- Mg/Zr co-substituted wurtzite GaN with cation-site fractions of 16.7% Mg and 16.7% Zr, (0001) film, -2% epitaxial strain, one Ga32Mg8Zr8N48 SQS supercell: r2SCAN (remark: the same calculation in r2SCAN+rVV10 missed its lab check) high-frequency dielectric constant perpendicular to the c axis 5.66, ε_∞,∥ 5.89
- NHN on Cu(111): rev-vdW-DF2 (remark: this method missed its lab check) formation energy relative to NH3(g) and H2(g) 2.86 eV
- Mo(C6H6)2 adsorbed on bare β-Mo2N(001), coverage 0.69 per nm², intact: r2SCAN+rVV10 (remark: this method missed its lab check; partly dissociated, with a bond stretched by over 18%; the surface is metastable, as it has a lower form) E_ads (negative for stable adsorption) -3.89 eV
- gas-phase EI fragmentation pathway AlCl2(NC4H8) + e⁻ → [AlCl2]⁺ + NC4H8 + 2e⁻, ligand: pyrrolidino: r2SCAN-D4//ωB97X-D3(BJ) (remark: not checked against measurements) E_th (thermochemical, 0 K) 11.59 eV